DFT results

Q: What does rev-vdW-DF2 give for cyclo[C(CHCH)CHCHCHCH] adsorbed on Mo(110)?
A: The minimum adsorbate–surface C–Mo distance is 2.21 Å and the longest intra-adsorbate C-C bond length is 1.51 Å.

Task: estimate the r2SCAN result for arsenic-doped Si3Ge (P-4m2) with [As_Si] = 1.5×10²¹ cm⁻³ (4.17% of that sublattice) (ordered alloy, periodic array of neutral dopants, site beside 2 Si and 2 Ge, at the undoped r2SCAN lattice, a competing form, moved to the site beside 4 Si, site symmetry -42m) (remark: not checked against measurements).
Answer: energy relative to the preferred form with site symmetry mm2 0.06 eV, mean NN distance dNN of As 2.430 Å and magnitude of the As off-centring from the lattice site 0.00 Å

Q: What does r²SCAN+rVV10 give for a 2-atom platinum nucleus on clean TiN(111) (Ti-terminated) (lowest form found, unreacted with the surface) (remark: this method missed its lab check; the slab's magnetism may be an artefact)?
A: The binding energy per atom relative to isolated adatoms (positive = bound) is 0.05 eV, the ΔE for detaching one adatom to infinite separation on the surface is 0.10 eV, the excess energy per atom relative to the bulk metal is -1.06 eV and the Eb = (E_slab + n E_atom − E_cluster/slab)/n is 7.17 eV.

Q: What does r2SCAN give for HfO2 in P2_1/c, #14 (baddeleyite structure, axes a < b < c, β = 100°, in shear on (011) along [100], other stresses relaxed)?
A: The interatomic distance of the most elongated Hf-O neighbor pair at 0% applied shear strain is 2.239 Å, the interatomic distance of the most elongated Hf-O neighbor pair at 1.4% applied shear strain is 2.258 Å, the interatomic distance of the most elongated Hf-O neighbor pair at 3.5% applied shear strain is 2.283 Å, the interatomic distance of the most elongated Hf-O neighbor pair at 7% applied shear strain is 2.335 Å, the interatomic distance of the most elongated Hf-O neighbor pair at 8.8% applied shear strain is 2.373 Å and the interatomic distance of the most elongated Hf-O neighbor pair at 10.5% applied shear strain is 2.412 Å.

Q: What does scalar-relativistic r²SCAN give for an isolated pair of neutral Li and Te atoms (lowest electronic state found, relative to the separate atoms) (remark: not checked against measurements)?
A: The potential energy of interaction with the atoms 0.1 Å apart is 10379.8 eV, the potential energy of interaction with the atoms 0.125 Å apart is 7171.3 eV, the potential energy of interaction with the atoms 0.15 Å apart is 5241.1 eV, the potential energy of interaction with the atoms 0.2 Å apart is 3120.8 eV, the potential energy of interaction with the atoms 0.25 Å apart is 1991.5 eV and the potential energy of interaction with the atoms 0.3 Å apart is 1321.2 eV.

Q: What does DD-PBE0 on HSE06 geometries give for P at the Si position (P_Si) in quartz (SiO2) in P3_221, #154 (charge 0, spin 1/2, about C2 symmetry, nucleus: Si with 4 O at 1.60 to 1.62 Å, 4.5 Å from the atom with the most spin, mean of 2 alike) (remark: this charge is never the stable one; the isotropic part lacks core polarization)?
A: The Fermi-contact hyperfine coupling a for silicon-29 is 0.61 MHz and the anisotropic part b of the silicon-29 hyperfine interaction (where A∥ = a + 2b) is -0.18 MHz.

Q: What does binary-encounter-Bethe (BEB) theory on Hartree-Fock orbitals with an ωB97M-V threshold give for gaseous Sn(tBu) (name: (tert-butyl)tin) (remark: not checked against measurements)?
A: The maximum total EI cross section is 15.7 Å² and the peak position of the electron-impact ionization cross section is 63 eV.

Q: What does PBEsol on r²SCAN geometries give for the Si primary knock-on atom (PKA) in SiC in P6_3mc, #186 (4H polytype, on one of the polytype's inequivalent sites, bonded to 4 C, 192-atom cell at 0 K, kicked about 3° off the line of one of its bonds, away from that neighbour, 69° from pointing at a bonded neighbour, 69° from the c axis, on a line that passes 1.6 Å from the C atom 3.2 Å ahead, one trajectory after a recoil of 24.8 eV) (remark: not checked against measurements)?
A: The total formation energy of the relaxed residual defects is 13.67 eV.

Task: estimate the r2SCAN result for Ga-site Sn at an IDB* on the (10-10) plane in GaN in P6_3mc, #186 (charge +1) (remark: not checked against measurements).
Answer: segregation energy at the site closest to the fault plane (negative = bound) 0.075 eV and E_seg at the most stable site near the fault, negative for binding -0.013 eV

Q: What does r²SCAN+rVV10//rev-vdW-DF2 give for the bond-breaking step CHCO* → CHC* + O* on oxygen-precovered ruthenium (0001), 11.8 O nm⁻² (1.02 nm² cell) (remark: the same calculation in rev-vdW-DF2 missed its lab check on clean surfaces' barriers; an adsorbed state may be short-lived)?
A: The activation energy from the adsorbed reactant is 2.46 eV.

Q: What does PBEsol give for interstitial H at an asymmetric Σ75 (3 -4 0)/(2 -11 10) GB in fcc Cu, 52.2° (site ranked 107 of 151 from the most stable by a learned potential, 1.04 solute atoms per nm²) (remark: not checked against measurements; may depend on the cell's size)?
A: The E_seg relative to the most stable site in bulk Cu (negative if bound) is 0.04 eV.

Task: estimate the transition-state theory on ωB97M-V//r²SCAN+rVV10 result for the reaction O-H* + AlMe2(OiPr) → O-AlMe2* + iPrOH (AlMe2(OiPr) = isopropoxodimethylaluminium) at a full inhibitor layer of acetylacetone (enol) (bound by Hacac + OH* → C5H7O2* + H2O; 3.6 per nm²) on amorphous Al2O3 with 7.2 OH/nm² (1.11 nm² cell, gas at 10 Pa) (remark: not checked against measurements; one patch of a glass that a learned potential made; the slab has a lower form; with estimated vibrations).
Answer: log10 of the net rate per site in s⁻¹ at 150 °C, ignoring competing reactions -12.4, log10 of the net rate per site in s⁻¹ at 250 °C, ignoring competing reactions -8.7 and log10 of the net rate per site in s⁻¹ at 350 °C, ignoring competing reactions -7.7

Task: estimate the HSE06 on r²SCAN+rVV10 geometries result for wurtzite AlN with 4.17% B on the cation sublattice ((0001) film at +1% biaxial strain, one quasi-random Al46B2N48 cell, lowest unconstrained path found for polarization reversal in 48 formula units).
Answer: computed band-gap energy (at the transition state) 5.1 eV

Q: What does PBE0-D3(BJ)//ωB97X-D3(BJ) give for the gas-phase dissociative ionization e⁻ + SbFCl → SbF + Cl⁺ + 2 e⁻ (remark: not checked against measurements)?
A: The thermochemical onset at 0 K is 16.33 eV.

Q: What does scalar-relativistic r²SCAN give for an isolated pair of neutral B and Al atoms (lowest electronic state found, relative to the separate atoms) (remark: not checked against measurements)?
A: The potential energy of interaction with the atoms 0.7 Å apart is 75.46 eV, the potential energy of interaction with the atoms 0.8 Å apart is 49.75 eV, the potential energy of interaction with the atoms 0.9 Å apart is 34.21 eV, the potential energy of interaction with the atoms 1 Å apart is 23.88 eV, the potential energy of interaction with the atoms 1.1 Å apart is 16.45 eV and the potential energy of interaction with the atoms 1.2 Å apart is 10.93 eV.

Q: What does ωB97X-D3(BJ) give for gaseous SnF3⁺ (singlet, cation of: tin trifluoride)?
A: The Sn–F interatomic distance (central atom to ligand) is 1.838 Å and the F-Sn-F bond angle is 120 deg.

Q: What does DD-PBE0 on HSE06 geometries give for P at the N position (P_N) in beta-Si3N4 (charge +1, spin 1/2, on the N site with 3 Si at a mean 1.73 Å, about C3h symmetry, nucleus: Si with 3 N at 1.70 to 1.71 Å and 1 P at 2.12 Å, 2.12 Å from the atom with the most spin, mean of 3 alike) (remark: this charge is never the stable one; the isotropic part lacks core polarization)?
A: The Fermi-contact hyperfine coupling a for silicon-29 is 20.6 MHz and the anisotropic part b of the silicon-29 hyperfine interaction (where A∥ = a + 2b) is 1.13 MHz.

Task: estimate the PBEsol on HSE06 geometries result for N on O's site next to a vacancy of O in β-Ga2O3 in C2/m (charge +2, spin 1/2, on the O site with 4 Ga at a mean 2.01 Å and the O site with 3 Ga at a mean 1.87 Å, about C1 symmetry, nucleus: Ga with 6 O at 1.92 to 2.09 Å, 3.43 Å from the atom with the most spin) (remark: the isotropic part lacks core polarization).
Answer: isotropic hyperfine parameter a(⁶⁹Ga) -8.56 MHz and b(⁶⁹Ga) (axial hf term, A∥ = a + 2b) 0.34 MHz

Task: estimate the r²SCAN+SOC + Boltzmann transport with a constant relaxation time result for CaIrIn4 in Pmma (r2SCAN structure, axes b < c < a) (remark: the same calculation in r2SCAN missed its lab check on Hall coefficients for a constant mean free path).
Answer: ordinary low-field Hall coefficient RH for B ∥ a at 295 K (negative for electrons) 10.2 ×10⁻¹⁰ m³/C, low-field Hall coefficient R0 for H ∥ b at T = 295 K 14.4 ×10⁻¹⁰ m³/C, low-field ordinary RH (295 K, H ∥ c) 8.91 ×10⁻¹⁰ m³/C and ordinary ⟨RH⟩ (295 K, B → 0, orientation average) 11.2 ×10⁻¹⁰ m³/C

Q: What does r²SCAN-D4/SMD//B3LYP-D4 give for the aqueous cleavage of the B-O bond of B(OH)2-OSi(OH)3 (a cluster model of borosilicate glass) by HO2⁻ (keeping its O-O bond) (3 further explicit waters, etchant at 1 mol/L, associative path) (remark: this method missed its lab check)?
A: The overall free-energy barrier ΔG‡ (25 °C, largest climb from the reactants or any earlier minimum) is 46.7 kJ mol⁻¹ and the log10 of the reaction rate per bond in 1/s from the Eyring equation at 25 °C with 1 M etchant is 4.6.

Q: What does HSE06 on r²SCAN geometries give for an In atom (bonded to 6 O at 2.12 to 2.34 Å) (the lower in coupling of 2 such) in amorphous oxide with a metal composition of In:Ga:Zn = 2:2:1 (defect-free, quenched sample 7) (remark: such values missed their lab check, which had only other elements; a learned potential made the glass)?
A: The C_Q (e²qQ/h) of ¹¹⁵In is 131 MHz.

Task: estimate the transition-state theory on ωB97M(2)//PBE0-D3(BJ) result for the gas-phase reaction GaH2(SMe) → GaH + MeSH (remark: not checked against measurements).
Answer: decadic logarithm of k∞ in s⁻¹ at a temperature of 200 °C -12.6, decadic logarithm of k∞ in s⁻¹ at a temperature of 300 °C -8.0 and decadic logarithm of k∞ in s⁻¹ at a temperature of 400 °C -4.8

Task: estimate the ωB97X-D3(BJ) result for the post-reaction complex of the silylation Rh(CH2CHCH2)3 + SiH2Cl2 → Rh(CH2CHCH2)2(SiHCl2) + CH3CHCH2 in the gas phase (singlet).
Answer: H–C distance (bond formed in the reaction) 1.10 Å and Mayer bond order of the H–C bond formed in the reaction 0.96

Q: What does HISS give for the F-vacancy pair (F_i–V_Ge) in alpha-Ge (net spin 2 μB at charge -1 and 1 μB at charge -2) (remark: the spin is unsure; the carrier changes its orbital on the way; one vibration describes it poorly; such barriers missed their lab check, and real ones can be far lower)?
A: The Marcus barrier for conduction-band electron capture by the -1 charge state is 0.03 eV and the activation barrier for capture of a hole at charge -2, Marcus model is 0.64 eV.